DFT results

Sr2CdP2 (#72) by PBE+D3 -> formation energy -0.9 eV per atom
SnSi4C (#156) by SCAN -> density of states within about 0.2 eV of the Fermi level 0.163 states/eV per atom
CeB6 (cerium hexaboride) (#221) by LDA -> net magnetic moment 0.1 μB per atom
TaTi2SnSe8 (#10) by LDA (remark: doubtful) -> density of states within about 0.4 eV of the Fermi level 0.379 states/eV per atom
In2AuSb3 (#8), Cm ordering by PET-OMat-S (machine-learned potential) -> transverse speed of sound in a polycrystal 0.906 km/s, elastic Debye temperature 94.50 K
Cr2OSI2 (#25) by rev-vdW-DF2 -> formation energy -0.9 eV per atom
InGa2ScN4 (#111) by PBEsol -> volume 13 Å³ per atom
EuPd2Sn2 (#129), (100) in-plane biaxial strain of +1.5%, no out-of-plane cell relaxation by PBEsol -> net magnetic moment 1.4 μB per atom
ordered MgSe0.75Te0.25 (#8) by PBE -> mean electron effective mass 0.19 electron masses
WMoSe3Te (#156), ε_[1-100] = -1.5%, uniaxial by rev-vdW-DF2 -> volume 21 Å³ per atom
InGaTe3 (#155) by PBEsol -> formation energy -0.1 eV per atom
ordered W0.75Mo0.25S2 (#25) by PBE+D3(BJ) -> volume 17 Å³ per atom